[HSE06 on r2SCAN geometries] amorphous In-Ga oxide (In:Ga = 1:2), O atom (bonded to 1 In and 2 Ga; 3.21 Å from the defect) at an O vacancy (charge +2; the missing O was bonded to 1 In and 2 Ga; nearest metals Ga at 1.8 Å, Ga at 2.2 Å, In at 2.7 Å, Ga at 3.5 Å and Ga at 3.5 Å) (remark: such values missed their lab check; a learned potential made the glass; includes a lasting rearrangement of the glass): ¹⁷O quadrupole coupling constant (C_Q) = 6.52 MHz
[ωB97M-V//ωB97X-D3(BJ)] gas-phase dissociation C6F14⁻ (much stretched) → CF3CFCF2CF2CF2CF3 + F⁻, parent molecule: perfluorohexane (remark: not checked against measurements): dissociation energy at 0 K = 1.68 eV
[harmonic transition-state theory on optB88-vdW//rev-vdW-DF2] the reaction Ru(dmbd)(CO)3* → Ru(dmbd)(CO)2* + CO* on Ru(0001) precovered with 1.3 dmbd per nm², 1.59 nm² cell, dmbd: 2,3-dimethylbutadiene (remark: the same calculation in rev-vdW-DF2 missed its lab check on clean surfaces' barriers; a ligand is bound by another atom than usual; may be too fast, as any rise to the separated fragments isn't counted): log10(kf/s⁻¹) at 200 °C = 12.9, log10(kf/s⁻¹) at 300 °C = 13.0, log10(kf/s⁻¹) at 400 °C = 13.1
[detailed balance with unit sticking on rev-vdW-DF2] surface-bound Al(N(CH3)2)Cl2 on RhAl (110), Al/Rh-terminated (remark: this method missed its lab check on binding energies): common logarithm of the desorption rate coefficient k_des in s⁻¹ at 200 °C = -6.2, common logarithm of the desorption rate coefficient k_des in s⁻¹ at 300 °C = -2.0, common logarithm of the desorption rate coefficient k_des in s⁻¹ at 400 °C = 0.9
[LAK on r2SCAN geometries] amorphous In-Zn mixed oxide with a molar In-to-Zn ratio of 1:1, O atom (bonded to 1 In and 3 Zn; 3.25 Å from the defect) at an O vacancy holding one H (charge +1; as H on metal; the missing O was bonded to 1 In and 3 Zn; nearest metals Zn at 1.9 Å, Zn at 2.0 Å, Zn at 2.2 Å, In at 2.4 Å and Zn at 3.0 Å) (remark: such values missed their lab check; a learned potential made the glass): ¹⁷O quadrupole coupling constant (C_Q) = -2.07 MHz
[PBEsol ΔSCF on r2SCAN+rVV10 geometries] clean (-111) face of HfO2 in the monoclinic phase, O atom (bonded to C, and to Hf of the surface) of intact adsorbed HCOOH, surface coverage 0.76 nm⁻² (remark: not checked against measurements; at best metastable, as a reacted form is lower): O 1s BE shift (reference: O attached to C in HCOOH vapor) = -2.50 eV
[rev-vdW-DF2//r2SCAN+rVV10] (110) surface of tungsten carrying 0.9 I per nm² on the terrace, etch step *WI2 + *I → WI3(g) (the W is an adatom, and takes I from the terrace), surface unit cell of 1.13 nm² (remark: not checked against measurements; other bonds change too; the open-shell product is less sure): overall energy barrier, desorption included (largest energy rise from any state to any later state) = 7.55 eV
[B2GP-PLYP-D3(BJ)//ωB97X-D3(BJ)] gas-phase dissociative ionization e⁻ + CrO2Me2 → Cr(O)Me2 + O⁺ + 2 e⁻ (remark: not checked against measurements; the double hybrid and the other functionals disagree; spin-contaminated): Eth (thermochemical, 0 K) = 20.01 eV
[r2SCAN-D4//ωB97X-D3(BJ)] gaseous SnH3(iPr), name: trihydrido(isopropyl)tin (remark: not checked against measurements): vertical IP = 9.22 eV, AIE (cation is a loosely bound fragment complex) = 8.16 eV
[rev-vdW-DF2] the reaction CHC* → CH* + C* on Si-terminated Mo3Si(110) (remark: not checked against measurements): reaction energy for separately adsorbed reactants and products = 0.88 eV
[ωB97M-V//ωB97X-D3(BJ)] Ag(N2) → Ag + N2 (gas phase) (remark: not checked against measurements): ΔE_diss(0 K) = 0.00 eV
[ωB97M-V//ωB97X-D3(BJ)] cleavage of free VF5⁺ into VF4 and F with the charge retained on the F fragment (remark: not checked against measurements; a structure keeps a stray imaginary mode): dissociation energy at 0 K = 6.85 eV
[r2SCAN+rVV10] polar Pca2₁ phase of HfO2 with 6.25 cat.% Y and 6.25 cat.% Nb, (001) film, -2% epitaxial strain, one Hf28Y2Nb2O64 SQS supercell (remark: not checked against measurements): a lattice parameter = 5.135 Å, lattice constant b = 4.930 Å, c-axis length = 5.125 Å
[r2SCAN-D4//ωB97X-D3(BJ)] O⁻ + FeCl⁺ ion-pair channel of gas-phase FeOCl under electron impact (remark: not checked against measurements; a ground state's spin is unsure): Eth (thermochemical, 0 K) = 11.57 eV
[r2SCAN + spin-orbit coupling + Boltzmann transport] NiAs-type platinum monobismuthide (remark: the same calculation in r2SCAN missed its lab check): ρa(295 K), phonon-limited = 13.8 μΩ·cm, c-axis phonon-limited resistivity at 295 K = 20.2 μΩ·cm, direction-averaged phonon-limited resistivity at 295 K = 15.5 μΩ·cm
[r2SCAN+rVV10] regular-density glassy SiO2 (structure created by bond switching), one triplet O2 molecule, static geometry at the minimum-energy site of one simulation cell, centre 3.07 Å from the closest atom of the guest-free glass, closest contact O···O = 2.97 Å (remark: the glass is a bond-switching model; the search can miss sites where the gas takes an electron or reacts): QTAIM charge of the molecule = -0.01 e, ratio of the molecule's spin magnetic moment to its gas-phase value = 0.99, separation of the bonded atoms in the molecule = 1.225 Å, largest single-atom displacement of the glass network = 0.04 Å, glass deformation energy E_def = 0.00 eV
[LDA on PBEsol geometries] diplatinum silicide (Pt2Si) (No. 139), randomly distributed Pt vacancies, 6.1 defects per 100 lattice sites, i.e. 9% of the Pt sublattice (remark: even the perfect host changes shape in PBEsol, so it may not keep this structure): density of states at the Fermi level = 0.30 states/(eV atom)
[ωB97X-D3(BJ)] gaseous InMe(AsH3), name: (arsine)(methyl)indium: zero-point energy = 1.570 eV
[r2SCAN+rVV10] tetragonal (P42/nmc) ZrO2 with Nd on 12.5% of the cation sites and compensating vacancies on 3.12% of the O sites, stress-free, one quasi-random Zr28Nd4O62 cell: mean Z* of Nd = 4.17 e, mean Z* of Zr = 5.40 e, mean Z* of O = -2.71 e
[optB88-vdW//rev-vdW-DF2] CCHCH(O)CHC* → CCHCHCHC* + O* on Ir(111) (remark: not checked against measurements): reaction energy for separately adsorbed reactants and products = -0.77 eV
[ωB97X-D3(BJ)] the gas-phase oxidative addition Ir(Me-amd)(CO) + NH3 → IrH(Me-amd)(NH2)(CO), Me-amd: N,N'-dimethylacetamidinate: ΔS‡(298 K, 1 bar) relative to separated reactants on the singlet surface = -157.0 J/(mol K), ΔE_ZPE (singlet TS minus separated reactants) = -2.9 kJ/mol
[transition-state theory on rev-vdW-DF2//r2SCAN+rVV10] Si0.5Ge0.5(100)-(2×1) with the dangling bond of each dimer atom saturated by one Cl, reaction Cl* + GeH4 → H* + GeH3Cl, 1.22 nm² surface unit cell, gas-phase pressure of 10 Pa (remark: this method missed its lab check on sticking probabilities; one random arrangement of the alloy): Arrhenius parameter Ea for the rate constant from the adsorbed state at 250 °C = 1.24 eV, log10 of the first-order rate constant for reaction of the adsorbed species, in s⁻¹, at 250 °C = -0.9, log10(k_−1/s⁻¹) for the reverse step at 250 °C = 3.1, log10 γ (γ = reaction probability per collision) at 250 °C = -14.0
[PBEsol (partly with r2SCAN force constants) + T-matrix and Boltzmann transport] c-boron nitride, Na_B, q = -2, defect density 1×10²⁰ cm⁻³, without phonon-carrier scattering (remark: the same calculation in r2SCAN missed its lab check on dopants that give free carriers): average phonon-defect scattering rate at 3 THz due to the mass difference only = 0.023 ns⁻¹, average phonon-defect scattering rate at 4 THz due to the mass difference only = 0.078 ns⁻¹, average phonon-defect scattering rate at 6 THz due to the mass difference only = 0.48 ns⁻¹, average phonon-defect scattering rate at 8 THz due to the mass difference only = 2.0 ns⁻¹, average phonon-defect scattering rate at 12 THz due to the mass difference only = 25 ns⁻¹, average phonon-defect scattering rate at 16 THz due to the mass difference only = 56 ns⁻¹
[r2SCAN-D4//ωB97X-D3(BJ)] VCl3 + SiH3Cl abstraction channel of the gas-phase VCl4 + SiH3 reaction (remark: the same calculation in ωB97M-V missed its lab check on transition metals' reaction enthalpies): enthalpy of reaction at 298 K = -112.5 kJ/mol
[LDA on r2SCAN+rVV10 geometries] a shorted capacitor of polar (Pca21) Hf0.5Zr0.5O2 (001) between W(110) electrodes, 8 cation planes thick, ordered alloy, bcc W strained to fit the film, abrupt single-domain model, polarization counted from cubic fluorite, with 1/2 O removed and 1/2 N added for each outermost cation at its top interface, polarized away from the top interface (remark: not checked against measurements; includes any change in the interface's reconstruction): energy change from the stoichiometric interface (relative to O2 and N2 at 0 K, uncorrected) = 1.94 eV per O replaced
[r2SCAN+rVV10//rev-vdW-DF2] CH3CH2C(O)CCCHCHCH* + O* -> CH3CH2C(O)CCCHCHC* + OH* on Mo (321) (remark: the same calculation in rev-vdW-DF2 missed its lab check): activation energy Ea (reference: reactants adsorbed separately) = 1.49 eV
[RPBE] the hcp Ru(0001) / Si-terminated fluorite CoSi2(111) junction, listed from the bottom up, matched at 13:7 surface cells, strained by up to 1%, each crystal's close-packed rows turned from the last one's by 5° (remark: the same calculation in r2SCAN missed its lab check; an idealized interface): work of adhesion between the lower Ru and the upper CoSi2 = 3.24 J m-2
[transition-state theory on optB88-vdW//r2SCAN+rVV10] a-Si3N4 with 4.3 NH2/nm² and 4.3 NH/nm², bis(acetylacetonato)dioxomolybdenum adsorbed on a full inhibitor layer of acetic acid (bound by AcOH + NH2* → C2H3O2* + NH3; 4.3 per nm²), 1.16 nm² surface unit cell (remark: not checked against measurements; one patch of a glass that a learned potential made; the slab has a lower form; with estimated vibrations): molecular desorption activation energy from the local Arrhenius slope at 250 °C = 1.14 eV, log10 of the rate coefficient for molecular desorption in s⁻¹ at 150 °C = 4.9, log10 of the rate coefficient for molecular desorption in s⁻¹ at 250 °C = 7.5, log10 of the rate coefficient for molecular desorption in s⁻¹ at 350 °C = 9.3
[harmonic transition-state theory on rev-vdW-DF2] the reaction CoH(PF2)(PF3)2* → CoH(PF3)2* + PF2* on Al/Co-terminated CoAl(110) (remark: this method missed its lab check on barriers; the program warned about an electronic state): log10(kf/s⁻¹) at 200 °C = 5.7, log10(kf/s⁻¹) at 300 °C = 7.0, log10(kf/s⁻¹) at 400 °C = 7.9, log10 of the reverse rate constant in s⁻¹ at 300 °C, per site at unit coverages = 6.9
[ωB97M-V//ωB97X-D3(BJ)] gas-phase electron-impact dissociative ionization NiF2 + e⁻ → F⁺ + NiF + 2e⁻ (remark: not checked against measurements): Eth (thermochemical, 0 K) = 22.45 eV
[r2SCAN on HSE06 geometries] diamond cubic Si (Fd-3m), interstitial F next to interstitial O, charge 0, spin 1/2, about Cs symmetry (remark: this charge is never the stable one): total spin population on the F atoms = 0.03 electrons, total spin population on the O atoms = 0.01 electrons, total spin population on the Si atoms = 0.96 electrons
[r2SCAN+rVV10] boron-doped amorphous silica (4 B per 15 Si, Si30B8O72 supercell), reaction B-O + HF → B-F + H-O of one molecule with one B-O bond, at a single typical bond 1.36 Å long, where the attacked boron has 3 B–O bonds and the leaving oxygen has 1 O–B and 1 O–Si bonds 125° apart (remark: not checked against measurements; the glass is a bond-switching model): energy of the pre-reaction complex relative to the gas-phase molecule and the bare glass = -0.44 eV